Ge(TeO3)2 in P21/c, (011) surface | HSE06, as a correction to r2SCAN+rVV10 | ionization energy of the lowest-energy surface (HSE06) 7.36 eV | E$_{vac}$ − E$_C$ (HSE06) 2.08 eV